First-principles data

According to PBEsol, F<sub>Sb</sub> in GaSb (neutral, F relaxed off the site, like an interstitial beside a vacancy) (remark: from a small supercell, whose images affect the defect strongly; the host's gap nearly or wholly closes in this functional; sensitive to a small gap between the defect's levels) has a F–Ga bond-stretching force constant k (2 closest Ga among the neighbours of F and of its original site) of 1.7 eV/Å², a F–Ga stretching force constant for the 3rd nearest Ga among the neighbors of F and of its initial site of -0.2 eV/Å² and a longitudinal spring constant between fluorine and its 4th nearest gallium atom among the neighbors of its relaxed and initial positions of 0.2 eV/Å².